bare (0001)-oriented ruthenium surface, N atom (bonded to H, and to 3 Ru of the surface) of intact adsorbed NH, adsorption density 0.99 nm⁻² | RPBE ΔSCF on r²SCAN+rVV10 geometries | core-level N 1s binding energy (from the Fermi level, calibrated to one measured line) 397.72 eV
amorphous mixed oxide of indium, gallium and zinc in the atomic proportions 2:1:1, In atom (bonded to 5 O; 3.71 Å from the defect) at interstitial H (charge +1; as a hydroxyl; nearest metals In at 2.7 Å, In at 2.7 Å, In at 2.8 Å, In at 3.2 Å and Ga at 3.4 Å) | HSE06 on r²SCAN geometries (remark: such values missed their lab check, which had only other elements; a learned potential made the glass) | quadrupole coupling C_Q of ¹¹⁵In 180 MHz
amorphous InGaZnO4 of low density (5.24 g/cm³), O atom (of a hydroxyl; neighbours In at 2.22 Å (which has 5 O), In at 2.25 Å (6 O), In at 2.30 Å (5 O); H at 0.969 Å; 0.97 Å from the defect) at interstitial H (charge +1; as a hydroxyl; nearest metals In at 2.6 Å, In at 2.7 Å, In at 2.7 Å, Zn at 2.7 Å and Zn at 3.6 Å) | r²SCAN ΔSCF (remark: a learned potential made the glass; without the cell's charged background, about 0.2 eV higher per unit of positive charge) | core-level O 1s binding-energy shift (relative to its element's mean in the defect-free film) 1.84 eV
beta-Ga2O3 (C2/m), Mg on Ga's site next to interstitial H, charge +1, spin 1/2, on the Ga site with 6 O at a mean 2.00 Å, about C1 symmetry, nucleus: Mg with 6 O at 1.97 to 2.18 Å, part of the defect, 2.13 Å from the atom with the most spin | HSE06 (remark: the isotropic part lacks core polarization) | isotropic ²⁵Mg hyperfine coupling a 2.19 MHz | axial ²⁵Mg hyperfine coupling b (A∥ = a + 2b) -0.29 MHz
short-circuited W(110)/Pca2_1-Hf0.5Zr0.5O2(001)/W(110) heterostructure, 8 cation planes thick, ordered alloy, bcc W strained to fit the film, abrupt single-domain model, polarization counted from cubic fluorite, with Y in place of all the outermost cations and 1/2 O removed for each outermost cation at its top interface, at the top electrode | PBEsol on r²SCAN+rVV10 geometries (remark: the same calculation in r2SCAN+rVV10 missed its lab check; includes any change in the interface's bonding) | change in the electron barrier on polarization switching (pointing away from the electrode minus toward it) 1.43 eV
reactant-complex minimum on the gas-phase potential energy surface for HfI4 + Si(OSiH3)3 → HfI3 + SiI(OSiH3)3, doublet; second reactant: a molecular model of an E′ centre, which is a threefold Si with an unpaired electron; surface modeled: silica | ωB97X-D3(BJ) | entropy at 298 K and 1 bar relative to the separated reactants -216.2 J/(mol K) | Hf-Si distance (additional bond between the two reactants) 2.96 Å | Hf-Si Mayer bond order (additional bond between the two reactants) 0.40 | total Hirshfeld charge on the first reactant's atoms 0.12 e | net spin population on the first reactant's atoms 0.47
gas-phase dissociative ionization e⁻ + HfCp(NMe2)2 → Hf(NMe2)2 + Cp⁺ + 2 e⁻ | PBE0-D3(BJ)//ωB97X-D3(BJ) (remark: not checked against measurements) | thermochemical threshold energy at 0 K 12.49 eV
CH2NH* on Pt(111) | RPBE//rev-vdW-DF2 (remark: the same calculation in rev-vdW-DF2 missed its lab check) | adsorption energy (negative if bound) -0.61 eV | formation energy (against CH4(g), NH3(g) and H2(g)) 1.85 eV
gas-phase dissociative ionization e⁻ + GeCl3(OMe) → GeCl3⁺ + OCH3 + 2 e⁻ | B2GP-PLYP-D3(BJ)//ωB97X-D3(BJ) (remark: not checked against measurements) | thermochemical threshold energy at 0 K 12.16 eV
the gas-phase dissociative electron attachment e⁻ + Ru(O)H2 → RuH2 + O⁻ | CCSD(T)//ωB97X-D3(BJ) (remark: not checked against measurements; some of this molecule's thresholds have a large triples correction) | thermochemical threshold energy at 0 K 3.75 eV
SiC (F-43m), C on Si's site at the antiphase boundary on (110), after sliding sideways from the ideal structure, charge 0 | PBEsol on r²SCAN geometries (remark: not checked against measurements; the reference site may not be converged) | segregation energy (on the site nearest the fault plane, negative if bound) -1.584 eV
barium interstitial in amorphous Al2O3, q = +2 e, Fermi level in mid-gap, arithmetic mean over the global-minimum sites of the cells | PBEsol on r²SCAN geometries (remark: not checked against measurements; a learned potential made the glass; the glass settled further in some cells) | solution energy (against bulk Ba) -2.65 eV | solution energy (against a free Ba atom) -4.76 eV